Ni$_{2}$MnNb (I4/mmm), 120° spin-spiral state
functional: PBEsol
mean distance to the closest neighbouring atom: 2.548 Å

PtFeMnTi (F$\bar{4}$3m), biaxially strained by +2.25% in the (001) plane, cell otherwise fixed
functional: PBEsol
mean distance to the closest neighbouring atom: 2.631 Å
min. Pt–1NN distance: 2.631 Å
maximum first-shell Pt–neighbour separation r$_{max}$: 2.631 Å

Mn$_{2}$BaAs$_{2}$ (I4/mmm), biaxially strained by +2% in the (100) plane, cell otherwise fixed
functional: PBEsol
mean distance to the closest neighbouring atom: 2.662 Å
min. Ba–1NN distance: 3.439 Å
maximum first-shell Ba–neighbour separation r$_{max}$: 4.090 Å

fcc Ir (Fm$\bar{3}$m), applied [110]–[001] shear of +1.5%
functional: r²SCAN
mean distance to the closest neighbouring atom: 2.710 Å
min. Ir–1NN distance: 2.710 Å
maximum first-shell Ir–neighbour separation r$_{max}$: 2.738 Å

SnVO$_{4}$ (I4$_{1}$md), 90° spin-spiral state
functional: PBEsol
mean distance to the closest neighbouring atom: 1.939 Å

AlSe, sheet, -1% biaxial strain in its plane
functional: r²SCAN
mean distance to the closest neighbouring atom: 2.438 Å
thickness excluding van der Waals radii: 4.894 Å
min. Se–1NN distance: 2.438 Å
maximum first-shell Se–neighbour separation r$_{max}$: 2.438 Å

Pd$_{4}$YCaSi$_{2}$P$_{2}$ (P4mm), ε = +3% along [110], all other strain components zero
functional: r²SCAN
mean distance to the closest neighbouring atom: 2.501 Å
min. Ca–1NN distance: 3.083 Å
maximum first-shell Ca–neighbour separation r$_{max}$: 3.279 Å

Zn$_{3}$HgCdSe$_{5}$ (Imm2), biaxially strained by +3% in the (001) plane, cell otherwise fixed
functional: r²SCAN
mean distance to the closest neighbouring atom: 2.555 Å
min. Cd–1NN distance: 2.685 Å
maximum first-shell Cd–neighbour separation r$_{max}$: 2.685 Å